{"compound": "H interstitial near where Al2O3 meets the (0001) face of GaN", "system": "3.5 Å into the GaN from interface 2, the N face, (000-1), of GaN against Al2O3, bonded to 1 N at charge +1, bonded to 3 Ga at charge -1", "method": "HISS", "remark": "one site in one model; a metastable level in HSE06; the H stays a proton, with its electrons on the stack's own atoms; its depth differs with its charge; the same calculation in HSE06 missed its lab check", "(0/-1) charge transition level above the VBM of GaN [eV]": 2.26}
{"compound": "N vacancy with added F near the interface of SiO2 on the polar faces of GaN", "system": "1.3 Å into the GaN from interface 1, the Ga face, (0001), of GaN against SiO2", "method": "TASK", "remark": "one site in one model; a metastable level in HSE06; its depth differs with its charge; the same calculation in HSE06 missed its lab check", "(+2/+1) charge transition level above the VBM of GaN [eV]": 1.42, "(+1/0) charge transition level above the VBM of GaN [eV]": 2.02}
{"compound": "N vacancy near the interface of pseudomorphic Al0.25Ga0.75N on GaN(0001)", "system": "4.1 Å into the Al0.25Ga0.75N from interface 2, the N face, (000-1), of GaN against Al0.25Ga0.75N, at a site bonded to 1 Al + 3 Ga", "method": "HSE06", "remark": "one site in one model; a metastable level; this method missed its lab check", "(+3/+2) charge transition level above the VBM of GaN [eV]": 0.47, "E_CBM(GaN) − ε(+3/+2) [eV]": 2.75, "(+3/+2) charge transition level above the VBM of Al0.25Ga0.75N [eV]": 0.71, "E_CBM(Al0.25Ga0.75N) − ε(+3/+2) [eV]": 3.00, "(+2/+1) charge transition level above the VBM of GaN [eV]": 0.37, "E_CBM(GaN) − ε(+2/+1) [eV]": 2.84}
{"compound": "interstitial H near the interface of pseudomorphic Al0.5Ga0.5N on GaN(0001)", "system": "2.4 Å into the Al0.5Ga0.5N from interface 1, the Ga face, (0001), of GaN against Al0.5Ga0.5N, bonded to 1 N at charge +1, bonded to 2 Al + 1 Ga at charge -1", "method": "r2SCAN", "remark": "one site in one model; its depth differs with its charge; the same calculation in HSE06 missed its lab check", "(+1/-1) charge transition level above the VBM of GaN [eV]": 2.19}
{"compound": "an N vacancy near the interface of Si3N4 on the polar faces of GaN", "system": "5.3 Å into the amorphous Si3N4 from interface 2, the N face, (000-1), of GaN against Si3N4, at a site bonded to 3 Si", "method": "r2SCAN", "remark": "one site in one model; a metastable level in HSE06; the glass itself may hold the carrier; includes a wider rearrangement of the stack; the defect moves or rebonds away from this site; the same calculation in HSE06 missed its lab check", "(+2/+1) charge transition level above the VBM of GaN [eV]": 0.63}
{"compound": "threefold-coordinated N with a dangling bond (bonded to three Ga) near the HfO2/GaN(0001) interface", "system": "1.3 Å into the GaN from interface 2, the N face, (000-1), of GaN against HfO2", "method": "HISS", "remark": "one site in one model; the defect moves or rebonds away from this site; the same calculation in HSE06 failed its lab check on Si and SiC", "(+1/-1) charge transition level above the VBM of GaN [eV]": 1.82}